We ran ωB97M-V/SMD//B3LYP-D4 on aqueous H3PO4 etching of the Si–O bond in Si(C(CH3)3)(OH)2-OSiH3, a cluster model of a low-κ film or silane monolayer (plus 3 explicit H2O, etchant conc. 1 M, proceeding associatively) (remark: this method missed its lab check; the change with temperature is unreliable) and found that its Gibbs free energy barrier at 80 °C (largest rise from the reactants or any preceding minimum) is 113.1 kJ mol⁻¹, its log₁₀(k_TST/s⁻¹) per bond (80 °C, [etchant] = 1 M) is -3.9, its Gibbs free energy barrier at 160 °C (largest rise from the reactants or any preceding minimum) is 131.1 kJ mol⁻¹ and its log₁₀(k_TST/s⁻¹) per bond (160 °C, [etchant] = 1 M) is -2.9.
When OH⁻-mediated Si–O bond scission in the SiO2 model cluster Si(OH)2F-OSiH3 in water (plus 4 explicit H2O, etchant conc. 1 M, proceeding associatively) is calculated with ωB97M-V/SMD//B3LYP-D4 (remark: this method missed its lab check; the change with temperature is unreliable), the Gibbs free energy barrier at 80 °C (largest rise from the reactants or any preceding minimum) is 62.1 kJ mol⁻¹ and the log₁₀(k_TST/s⁻¹) per bond (80 °C, [etchant] = 1 M) is 3.7.
We ran ωB97M-V/SMD//B3LYP-D4 on the aqueous cleavage of the Si-H bond of Si(SiH3)2F-H (a cluster model of silicon) by OH⁻ with N(CH3)4⁺ (3 further explicit waters, etchant at 1 mol/L, its parts already together, associative path) (remark: this method missed its lab check; the change with temperature is unreliable) and found that its Gibbs free energy barrier at 80 °C (largest rise from the reactants or any preceding minimum) is 53.8 kJ mol⁻¹ and its log10(k_Eyring/s⁻¹) per bond at 80 °C with 1 mol/L pre-associated etchant is 4.9.
When the aqueous cleavage of the Si-N bond of Si(SiH3)3-NHSiH3 (a cluster model of silicon-rich nitride) by HF (3 further explicit waters, etchant at 1 mol/L, associative path) is calculated with ωB97M-V/SMD//B3LYP-D4 (remark: this method missed its lab check; the change with temperature is unreliable; ωB97M-V's Si-N barriers are far below those from measured etch rates), the Gibbs free energy barrier at 80 °C (largest rise from the reactants or any preceding minimum) is 66.9 kJ mol⁻¹ and the log₁₀(k_TST/s⁻¹) per bond (80 °C, [etchant] = 1 M) is 3.0.
We ran ωB97M-V/SMD//B3LYP-D4 on Si–C bond cleavage in the SiC or SiCO cluster model SiF3-CH2CH2SiH3 by F⁻ in aqueous solution (plus 3 explicit H2O, etchant conc. 1 M, proceeding associatively) (remark: this method missed its lab check; the change with temperature is unreliable) and found that its ΔG‡ at 80 °C (maximum rise in G from the reactants or any prior on- or off-path minimum) is 131.9 kJ mol⁻¹ and its log₁₀(k_TST/s⁻¹) per bond (80 °C, [etchant] = 1 M) is -6.6.
When HF2⁻-mediated Si–O bond scission in the SiO2 model cluster Si(OH)2F-OSiH3 in water (plus 6 explicit H2O, etchant conc. 1 M, proceeding associatively) is calculated with ωB97M-V/SMD//B3LYP-D4 (remark: this method missed its lab check; the change with temperature is unreliable), the Gibbs free energy barrier at 80 °C (largest rise from the reactants or any preceding minimum) is 48.4 kJ mol⁻¹ and the log₁₀(k_TST/s⁻¹) per bond (80 °C, [etchant] = 1 M) is 5.7.
We ran ωB97M-V/SMD//B3LYP-D4 on the aqueous cleavage of the Y-O bond of Y(OH)2(H2O)-OSi(OH)3 (a cluster model of a silicate of Y) by F⁻ (3 further explicit waters, etchant at 1 mol/L, a path on which the metal first binds the new group) (remark: this method missed its lab check; the change with temperature is unreliable; the metal has fewer neighbors than in many solids, so may react far more easily than its film; the metal may hold too few waters; ωB97M-V's barriers on metals are below measured ones; forms with a further bridge, which can be much lower, were left out) and found that its Gibbs free energy barrier at 80 °C (largest rise from the reactants or any preceding minimum) is 34.3 kJ mol⁻¹ and its log₁₀(k_TST/s⁻¹) per bond (80 °C, [etchant] = 1 M) is 7.8.
When aqueous H3PO4-mediated cleavage of Si-O in SiF3-OAl(OH)3⁻, a cluster mimicking Al silicate (plus 3 explicit H2O, etchant conc. 1 M, proceeding associatively) is calculated with ωB97M-V/SMD//B3LYP-D4 (remark: this method missed its lab check; the change with temperature is unreliable; the metal has fewer neighbors than in many solids, so may react far more easily than its film; the metal may hold too few waters; forms with a further bridge, which can be much lower, were left out), the Gibbs free energy barrier at 80 °C (largest rise from the reactants or any preceding minimum) is 41.8 kJ mol⁻¹, the log₁₀(k_TST/s⁻¹) per bond (80 °C, [etchant] = 1 M) is 6.7, the Gibbs free energy barrier at 160 °C (largest rise from the reactants or any preceding minimum) is 62.3 kJ mol⁻¹ and the log₁₀(k_TST/s⁻¹) per bond (160 °C, [etchant] = 1 M) is 5.4.
When Si–Ge scission in SiGe by F⁻(aq) with NH4⁺(aq) (cluster model: SiH2(OH)-GeH3) (3 additional explicit water molecules, 1 M preassociated etchant, associative pathway) is calculated with ωB97M-V/SMD//B3LYP-D4 (remark: this method missed its lab check; the change with temperature is unreliable; ωB97M-V's barriers for Ge and SiGe are far above those from measured etch rates), the Gibbs free energy barrier at 80 °C (largest rise from the reactants or any preceding minimum) is 47.2 kJ mol⁻¹ and the log10(k_Eyring/s⁻¹) per bond at 80 °C with 1 mol/L pre-associated etchant is 5.9.
When the cleavage of the Si–O bond by H3PO4 in water for the SiF3-OSi(OH)3 cluster model of SiO2 (plus 2 explicit H2O, etchant conc. 1 M, proceeding associatively) is calculated with ωB97M-V/SMD//B3LYP-D4 (remark: this method missed its lab check; the change with temperature is unreliable; a lower path may exist), the Gibbs free energy barrier at 80 °C (largest rise from the reactants or any preceding minimum) is 59.2 kJ mol⁻¹, the log₁₀(k_TST/s⁻¹) per bond (80 °C, [etchant] = 1 M) is 4.1, the Gibbs free energy barrier at 160 °C (largest rise from the reactants or any preceding minimum) is 77.4 kJ mol⁻¹ and the log₁₀(k_TST/s⁻¹) per bond (160 °C, [etchant] = 1 M) is 3.6.
We ran ωB97M-V/SMD//B3LYP-D4 on the wet-etch step in which HF in water breaks the Si-H bond of SiH2(OH)-H (plus 3 explicit H2O, etchant conc. 1 M, proceeding associatively) (remark: this method missed its lab check; the change with temperature is unreliable) and found that its Gibbs free energy barrier at 80 °C (largest rise from the reactants or any preceding minimum) is 72.3 kJ mol⁻¹ and its log₁₀(k_TST/s⁻¹) per bond (80 °C, [etchant] = 1 M) is 2.2.
When the aqueous-phase oxidation of Ga(OH)2(H2O)-PH2 (a model cluster for GaP) with H2O2 at the Ga-P bond (6 extra explicit H2O, [etchant] = 1 M, multistep oxidation pathway) is calculated with ωB97M-V/SMD//B3LYP-D4 (remark: this method missed its lab check; the change with temperature is unreliable; probably too high, as this functional overestimates saddles with a long O-O bond; the metal has fewer neighbors than in many solids, so may react far more easily than its film; the metal may hold too few waters; ωB97M-V's barriers on metals are below measured ones), the Gibbs free energy barrier at 80 °C (largest rise from the reactants or any preceding minimum) is 104.6 kJ mol⁻¹ and the log₁₀(k_TST/s⁻¹) per bond (80 °C, [etchant] = 1 M) is -2.6.